ordered SiSe₀.₂₅S₀.₇₅ [C2, #5]
functional: HSE06
remark: doubtful: it includes the strain energy of another functional's geometry
mixing energy relative to SiS and SiSe in the C2/m structure: 0.086 meV/atom